Calculated properties

According to HSE06 ΔSCF on r2SCAN+rVV10 geometries, a Hf atom (bonded to 4 Cl, and to 3 O of the surface) of intact adsorbed HfCl4 on AlN(0001), with OH on three in four of the top Al atoms and H2O on the rest (coverage 1.00 per nm²) (remark: its lab check passed, but had no case like this; the slab has an unscreened polarization field; the surface is metastable, as it has a lower form; the slab's own field lowers the top's lines by roughly 0.55 eV against the substrate's; its calibration, in a metal, may not carry over; at best metastable, as a reacted form is lower; a bond of the surface opens; less sure for a transition metal in a compound) has a Hf 4f7/2 BE (vs. E<sub>vac</sub> of the adsorbate-free surface, one-point calibration to experiment) of 21.87 eV.
According to B2GP-PLYP-D3(BJ)//ωB97X-D3(BJ), the gas-phase dissociative electron attachment e⁻ + SnH2Me → SnH2⁻ + CH3 (remark: not checked against measurements) has a 0 K thermochemical threshold energy of 0.55 eV.
According to hybrid DFT (HSE06), migration of the Ru interstitial in germanium (path: the lowest for long-range travel, charge 0) (remark: the same calculation in r2SCAN missed its lab check) has an activation volume for migration (positive when the barrier increases with pressure) of 7.6 Å3, a lowest slope of migration energy vs. tensile biaxial strain in the (001) plane among hop orientations of -68 meV/%, a rate of change of the diffusion barrier with equibiaxial tensile strain in the (001) plane, highest value over orientations of -22 meV/%, a lower limit over orientations of the slope of hopping barrier versus tensile strain, uniaxial loading along [110] of -45 meV/% and a highest change in migration barrier per unit tensile strain over all orientations, uniaxial stress along [110] of -1 meV/%.
According to ωB97X-D3(BJ), gaseous Co(NH2)2⁻ (triplet, anion of: diamidocobalt) has a Co partial atomic charge (Hirshfeld) of -0.14 e, a net Hirshfeld charge per NH₂ group of -0.43 e, a Co Hirshfeld spin population of 1.94 and an integrated Hirshfeld spin density on each amido ligand of 0.03.
At the r2SCAN+rVV10//rev-vdW-DF2 level, O<sub>3</sub> adsorbed on the Pt(111) surface (remark: the same calculation in rev-vdW-DF2 missed its lab check on binding energies) shows a harmonic Gibbs free energy of adsorption at 10 Pa and 200 °C of -1.04 eV, a harmonic Gibbs free energy of adsorption at 10 Pa and 300 °C of -0.80 eV and a harmonic Gibbs free energy of adsorption at 10 Pa and 400 °C of -0.55 eV.
According to LAK on r2SCAN geometries, heavily Bi-doped Si<sub>3</sub>Ge (P-4m2) with 6.25% substitution on the Ge sublattice (7.5×10²⁰ cm⁻³) (chemically ordered alloy, periodic neutral impurities, r2SCAN lattice of the undoped host, spin-orbit coupling neglected) (remark: not checked against measurements) has a VBM shift upon doping, with host-core alignment of -0.024 eV, a VBM spectral weight of 99 %, a percentage contribution of bismuth to the valence band maximum (VBM) of 2.8 %, an energy shift of the bottom of the conduction band on doping, with the cores of the host atoms lined up of -0.223 eV, an unfolded weight at the conduction band edge E<sub>c</sub> of 85 % and a Bi-projected weight of the conduction-band edge of 9.2 %.
According to HSE06 (relaxed in HSE06), oxygen vacancy in amorphous In–Zn–O (In:Zn = 5:1) (174-atom cell, configuration 7) (remark: a learned potential made the glass; not checked against measurements; the RPA puts such levels lower in energy; corrected for the glass's own relaxation) has a (+2/0) charge transition level below the conduction band minimum, between the most stable site of each charge state of -0.80 eV.
At the DFT (r2SCAN) level, interstitial H near the interface of Al2O3 on Al0.25Ga0.75N(0001) (4.6 Å into the Al0.25Ga0.75N from interface 1, the Ga face, (0001), of Al0.25Ga0.75N against Al2O3, bonded to 1 N at charge +1, bonded to 1 Al + 2 Ga at charge -1, Fermi level at the VBM of Al0.25Ga0.75N, against H2 molecules) (remark: one site in one model; not checked against measurements) shows a defect formation energy in charge state +1 of -0.31 eV.
At the rev-vdW-DF2 level, Ru substituting for one Cu atom at a depth of 3.7 Å in Cu(110) shows a z(Ru) − z(top atoms of clean surface) of -3.73 Å, a deviation of the ruthenium atom from the regular lattice position of 0.01 Å, a shortest d(Ru–Cu) of 2.57 Å, a Bader effective charge of Ru of -0.21 e and a maximum relaxation distance of any host atom of 0.05 Å.
At the PBEsol ΔSCF on HSE06 geometries level, a Si atom (bonded to 4 O at 1.62 to 1.64 Å; 5.5 Å into the amorphous SiO2 from the interface) in a stack of model structure 2 for Si<sub>3</sub>N<sub>4</sub> capped with SiO<sub>2</sub> (remark: atoms' shifts narrowly missed their lab check; one small model of the interface; the frozen core made Si's shifts 12% too large in test molecules; includes this model's interface dipole) shows a core-level shift (CLS) of Si 2p from its mean binding energy at interior sites of the amorphous Si<sub>3</sub>N<sub>4</sub> of 2.05 eV, a ΔE<sub>B</sub>(Si 2p, initial state) relative to the amorphous Si<sub>3</sub>N<sub>4</sub> interior mean of 1.05 eV and a final-state (relaxation) component of the Si 2p chemical shift referenced to the mean peak position inside the amorphous Si<sub>3</sub>N<sub>4</sub> of 1.00 eV.
According to detailed balance with unit sticking on optB88-vdW//rev-vdW-DF2, SiCl3N(CH3)2 adsorbed on Si-terminated ZrSi2(021) (axes c < a < b) (remark: the same calculation in rev-vdW-DF2 missed its lab check on binding energies) has a log10 of the rate constant for desorption in s⁻¹ at 200 °C of 9.5, a log10 of the rate constant for desorption in s⁻¹ at 300 °C of 10.8 and a log10 of the rate constant for desorption in s⁻¹ at 400 °C of 11.7.
According to r2SCAN on HSE06 geometries, a Ge–vacancy defect pair (Ge<sub>Al</sub>–V<sub>Al</sub>) in alpha-aluminium oxide (charge +1, spin 3/2, about C3 symmetry, nucleus: Al with 6 O at 1.85 to 1.97 Å, 4.0 Å from the atom with the most spin, mean of 3 alike) (remark: a state with opposed spins is lower; the ground state is unsure) has a quadrupole coupling constant C<sub>Q</sub>(²⁷Al) of 2.93 MHz and an integrated spin magnetization in the atom's Voronoi volume of 0.006 electrons.